Calculated properties

HSE06+D3(BJ) gives NbS4W [P-6m2, hexagonal] a calculated band gap of 0.00 eV. PET-MAD-S 1.6 (machine-learned potential) gives CaClNSr [R-3m, rhombohedral] a lowest optical phonon at the zone centre (negative if imaginary) of 55.74 cm⁻¹. HSE06+BSE gives Sr2TaNbF14 [Pm] (+0.75% biaxial strain in the (001) plane) a binding energy of the lowest direct exciton of 3.073 eV, an energy of the lowest bright exciton of 5.541 eV and a refractive index at 589 nm with excitons of 1.628. PET-MAD-S 1.6 (machine-learned potential) gives CdF6GaIn [P312, trigonal] an elastic constant C44 of 8.79 GPa, a Poisson's ratio (Hill average) of 0.386, a longitudinal speed of sound in a polycrystal of 3.299 km/s, a transverse speed of sound in a polycrystal of 1.423 km/s and an elastic Debye temperature of 185.5 K. SevenNet-0 (machine-learned potential) predicts that AlAs2In3Sb2 [C2, monoclinic] has a bulk modulus of 45 GPa. HSE06 gives AuCoSr4 [P4/mmm, tetragonal] (remark: without LO-TO splitting) a highest zone-center phonon of 119 cm⁻¹. HSE06 predicts that L12 ZrRh3 [Pm-3m] (+1.2% biaxial strain in the (111) plane) has a calculated band gap of 0.00 eV. r²SCAN+D3(BJ) predicts that As2Bi4Se3 [P-3m1, trigonal] (under uniaxial strain of -3% in the [1-100] direction) has a calculated smallest direct gap of 0.525 eV.